First-principles data

Ti2LaSrO6 (#31), H_{O} center (site 3 of 4), on 1 of 24 sublattice sites by DFT-HSE06 (remark: doubtful: it includes the strain energy of another functional's geometry) => substitution energy 5.44 eV
calcite-type TiBO3 (R-3c), Mn substituting for Ti, 1 in 8 by DFT-PBEsol => substitution energy 2.21 eV
W3TaS2Se6 (#187), Sb_{Se} center (site 1 of 3), on 1 of 18 sublattice sites by PET-OMAD-S (machine-learned potential) (remark: doubtful: it includes the strain energy of another functional's geometry) => substitution energy 1.66 eV
B3 aluminum antimonide, Br_{Sb} center, on 1 of 16 sublattice sites by PET-OMat-S (machine-learned potential) => substitution energy 0.86 eV
MnZr2Hf6 (#189), Ta_{Zr} center, on 1 of 6 sublattice sites by MACE-MPA-0 (machine-learned potential) => substitution energy 0.04 eV
SnGe6S3Te4 (#8), N_{S} center (next to 3 Ge), on 1 of 6 sublattice sites by DFT-r2SCAN (remark: doubtful: it includes the strain energy of another functional's geometry) => substitution energy 1.57 eV
AlGa2InP4 (#111), Ge_{Ga} center, on 1 of 8 sublattice sites by DFT-PBEsol => substitution energy 1.56 eV
In2Ca5 (#15), Hg_{In} center, on 1 of 8 sublattice sites by PET-OMat-S (machine-learned potential) => substitution energy 0.12 eV
Ta4Hf2C5 (#12), Si_{C} center (next to 6 Hf), on 1 of 15 sublattice sites by DFT-HSE06 => substitution energy 1.55 eV
HgSe (P42/mnm), Ga substituting for Hg, 1 in 16 by DFT-r2SCAN (remark: doubtful) => substitution energy -0.43 eV
PbO2 (lead(IV) oxide) (#62), Si_{Pb} center, on 1 of 8 sublattice sites by PET-OMat-S (machine-learned potential) => substitution energy -3.98 eV
LaPS (#62), Ge_{P} center, on 1 of 8 sublattice sites by PBEsol+D3 (remark: doubtful: it includes the strain energy of another functional's geometry) => substitution energy 0.95 eV
GaIn3Se2S2 (#6), P_{S} center (site 1 of 4), on 1 of 8 sublattice sites by HSE06+D3(BJ) (remark: doubtful: it includes the strain energy of another functional's geometry) => substitution energy 2.21 eV
vysotskite (palladium(II) sulfide) (#84), Cd_{Pd} center (site 2 of 3), on 1 of 16 sublattice sites by DFT-HSE06 => substitution energy 0.34 eV
Mg2CdZnSe4 (I-42m), S substituting for Se, 1 in 16 by MACE-MPA-0 (machine-learned potential) => substitution energy -0.15 eV
A15 chromium metal, Pd_{Cr} center (12-fold site), on 1 of 32 sublattice sites by DFT-r2SCAN => substitution energy 0.60 eV